Compound	Symmetry	Case	Method	Result	measured
ScInN2	C2/m	-	MACE-MPA-0 (machine-learned potential)	lowest Γ-point phonon frequency excluding acoustic modes (imaginary reported as negative) 102.3 cm-1	-
LaOs3Sn2	P6/mmm	-	PET-OMat-S (machine-learned potential)	lowest Γ-point phonon frequency excluding acoustic modes (imaginary reported as negative) -87.85 cm-1	-
GeSb2SeTe3	-	nanosheet	PET-OMAD-S (machine-learned potential)	lowest Γ-point phonon frequency excluding acoustic modes (imaginary reported as negative) 38.89 cm-1	-
Pb2BiNbO6	Amm2	-	DFT (PBE)	lowest Γ-point phonon frequency excluding acoustic modes (imaginary reported as negative) 42.97 cm-1	-
Sc2Y2Al3N7	Cm	-	PET-OMAD-S (machine-learned potential)	lowest Γ-point phonon frequency excluding acoustic modes (imaginary reported as negative) -227.7 cm-1	-
Na2In2S3	C2/m	-	PET-MAD-S 1.6 (machine-learned potential)	lowest Γ-point phonon frequency excluding acoustic modes (imaginary reported as negative) -66.43 cm-1	-
tetragonal perovskite KNbO3	-	-	DFT (r2SCAN)	lowest Γ-point phonon frequency excluding acoustic modes (imaginary reported as negative) -121.9 cm-1; average ε∞ 5.079; orientationally averaged refractive index in the long-wavelength limit 2.254; optical birefringence (extraordinary minus ordinary) -0.219	KNbO3 (Amm2): electronic permittivity 4.69, refractive index 2.2 (single crystal, at 633 nm), size of the birefringence 0.1478 (single crystal)
Li2BiNbO6	R-3	-	CHGNet 0.3.0 (machine-learned potential)	lowest Γ-point phonon frequency excluding acoustic modes (imaginary reported as negative) -121.3 cm-1	-
CdZnSe2	R3m	(0001) biaxial strain, ε = +1.5%	SevenNet-l3i5 (machine-learned potential)	lowest Γ-point phonon frequency excluding acoustic modes (imaginary reported as negative) 43.56 cm-1	-
InPb2BiO6	Fm-3m	-	SevenNet-l3i5 (machine-learned potential)	lowest Γ-point phonon frequency excluding acoustic modes (imaginary reported as negative) -212.5 cm-1	-
Ta2Nb2TiC5	Cm	-	PET-OMAD-S (machine-learned potential)	lowest Γ-point phonon frequency excluding acoustic modes (imaginary reported as negative) 109.1 cm-1	-
Pd3Ag	I4/mmm	-	EAM (force field)	lowest Γ-point phonon frequency excluding acoustic modes (imaginary reported as negative) 127.5 cm-1	-
InGaAlP3	P3m1	-	SevenNet-0 (machine-learned potential)	lowest Γ-point phonon frequency excluding acoustic modes (imaginary reported as negative) 60.48 cm-1	-
OsFe5Pt2	Cmmm	-	MACE-MPA-0 (machine-learned potential)	lowest Γ-point phonon frequency excluding acoustic modes (imaginary reported as negative) 72.74 cm-1	-
half-Heusler TiPtGe	F-43m	-0.5% biaxial strain in the (111) plane	PET-MAD-S 1.6 (machine-learned potential)	lowest Γ-point phonon frequency excluding acoustic modes (imaginary reported as negative) 207.1 cm-1	-
Fe2PtCo	Pmm2	-	PET-OMat-S (machine-learned potential)	lowest Γ-point phonon frequency excluding acoustic modes (imaginary reported as negative) 70.72 cm-1	-